According to rev-vdW-DF2 on r2SCAN+rVV10 geometries, single Cs atom on free-standing graphene with a C monovacancy (remark: not checked against measurements) has an activation energy for penetration of the sheet from the site where it lands of 10.22 eV.
At the DFT-LDA level, wurtzite-type GaN with Sc substituting 16.7% of the cations in c-axis-oriented columns (Ga₄₀Sc₈N₄₈ supercell, cell shape and volume relaxed to zero stress) (remark: the same calculation in r2SCAN+rVV10 missed its lab check) shows an in-plane optical dielectric constant (perpendicular to c) of 5.92 and an optical dielectric constant along the c-axis of 6.04.
At the PBEsol on r2SCAN+rVV10 geometries level, (111)-oriented polar orthorhombic Hf₀.₅Zr₀.₅O₂ (space group Pca2_1) between short-circuited (0001)-oriented ruthenium electrodes (single-domain ordered-alloy slab with 10 cation planes, hexagonal close-packed ruthenium strained to match it, abrupt contacts, P = 0 for cubic fluorite) (remark: the same calculation in HSE06 missed its lab check) shows a conduction-band offset from the electrode Fermi level (P away from the interface) of 1.54 eV, a φBn at the interface where P points from the film into the electrode of 1.75 eV, an EF − EV at the interface that the polarisation points away from of 2.48 eV and a Schottky barrier for holes ΦBp (P toward the contact) of 2.27 eV.
At the r2SCAN+rVV10 level, a Zr atom (bonded to 4 Cl, and to Ru of the surface) of intact adsorbed ZrCl4 on clean Ru(0001) surface (coverage 0.99 × 10¹⁴ cm⁻²) shows a minimum Zr–Cl bond length of 2.52 Å, a distance from Zr to its farthest bonded Cl neighbor of 2.57 Å, a distance from adsorbate Zr to the bonded surface Ru atom of 2.36 Å and a vertical distance above the highest heavy atom of the adsorbate-free surface of 2.2 Å.
According to HSE06 on r2SCAN geometries, Si-doped InGaZnO₄ (R3m, 11.1% of Ga sites substituted, 1.4×10²¹ cm⁻³) (gallium and zinc occupying different crystal layers, neutral dopant superlattice, r2SCAN cell parameters of the undoped host, SOC excluded) (remark: not checked against measurements) has a zone-folding-corrected Fermi velocity ratio vF(doped)/vF(undoped band) of 1.02, a spectral weight retained by the unfolded band at EF of 98 %, a Si contribution to the band at the Fermi level of 0.9 % and a pre-doping band weight on the replaced atom at EF of 1.8 %.
According to PBEsol on HSE06 geometries, germanium at the silicon position in β-Si₃N₄ (charge -1, spin 1/2, about Cs symmetry, nucleus: Si with 4 N at 1.71 to 1.74 Å, 5.88 Å from the atom with the most spin, mean of 2 alike) (remark: this charge is never the stable one; the isotropic part lacks core polarization) has an isotropic hyperfine constant a(²⁹Si) of -20.7 MHz and a ²⁹Si dipolar hyperfine coupling T (A∥ = a_iso + 2T) of -0.89 MHz.
According to rev-vdW-DF2//r2SCAN+rVV10, the ligand transfer F* + SiCl2(CH3)2 → Cl* + SiFCl(CH3)2, which hands Cl to the added Zr atom (originally bonded to 6 F) on β-ZrF₄(100) slab with one ZrF₄ unit added (1.54 nm² surface cell) (remark: not checked against measurements) has an adsorption energy E_ads prior to reaction, with negative values for exothermic adsorption of -0.53 eV, an E_rxn, isolated reactants to isolated products of 0.05 eV, a reaction energy to the adsorbed products, referenced to the separated reactants, excluding desorption of -0.68 eV, a desorption energy of the product molecule of 0.73 eV and an energy of the separated products relative to the separated reactants, in the most stable surface configuration found of -0.13 eV.
At the DFT (r2SCAN) level, interstitial C at the coherent interface of C54 TiSi2(001) with O-terminated α-quartz SiO2(0001) (one solute atom per 0.59 nm², matched at 1:1 surface cells, rotated by 0.1°, SiO2 strained by -2.9% and -3.4%, with a the shortest axis and c the longest) (remark: not checked against measurements; an idealized interface, with no sites tried inside the SiO2; the host has moments that may be an artifact; the conductor would break within itself first; the fracture surfaces are metastable; the bare oxygen-rich face may have a lower form) shows a ΔEFS of an interstitial solute, bulk TiSi₂ site to TiSi₂ fracture surface (negative if bound) of -2.14 eV.
At the PBEsol ΔSCF on r2SCAN geometries level, fluorine at the oxygen position neighboring carbon at the oxygen position in HfZrO₄ (#7) (polar orthorhombic phase, Hf and Zr in alternate (001) planes, charge +1, on the O site with 2 Zr at 2.04 to 2.16 Å and 1 Hf at 2.13 Å and the O site with 2 Hf at 2.04 to 2.13 Å and 1 Zr at 2.17 Å, atom: Zr with 5 O at 2.06 to 2.14 Å, 1 C at 2.15 Å and 1 F at 2.46 Å, 2.2 Å from the defect) (remark: such values missed their lab check, which had only other elements) shows a binding-energy shift of the Zr 3d photoemission peak from its position in the defect-free material of -0.61 eV.
According to transition-state theory on RPBE with r2SCAN+rVV10's prefactor, Al adatom at a close-packed Mo(110) step (remark: the same calculation in r2SCAN+rVV10 missed its lab check on barriers) has an edge-diffusion jump rate per path along the base of the step at 25 °C of 140000 s⁻¹, an edge-diffusion jump rate per path along the base of the step at 100 °C of 4.4e+06 s⁻¹, an edge-diffusion jump rate per path along the base of the step at 250 °C of 2.3e+08 s⁻¹ and an edge-diffusion jump rate per path along the base of the step at 400 °C of 2.1e+09 s⁻¹.
According to r2SCAN+rVV10 on rev-vdW-DF2 geometries, an ordered monolayer of the alkyne C6H10 (R-C≡CH → RCC* + ½ H2, R = butyl) on bare W(110) surface (3.54 molecules per square nanometre, with 1 in the computational cell) (remark: this kind of calculation missed its lab check; such changes were mostly too negative) has a ΔWF upon coating of -1.22 eV.
At the LAK on r2SCAN geometries level, an In atom (bonded to 5 O; 3.96 Å from the defect) at an O vacancy holding one H (charge -1; as H on metal; the missing O was bonded to 2 In and 1 Ga; nearest metals In at 1.9 Å, In at 2.1 Å, Ga at 2.9 Å, In at 3.1 Å and Ga at 3.2 Å) in amorphous In-Ga-Zn oxide (In:Ga:Zn = 4:2:3) (remark: such values missed their lab check, which had only other elements; a learned potential made the glass; it may ionize in a larger cell; metals trap two of the electrons, and in HSE06 such forms are almost never as stable as charge +1; includes a lasting rearrangement of the glass; the sign means little, as η is near 1) shows a ¹¹⁵In nuclear quadrupole coupling constant (C_Q) of 151 MHz.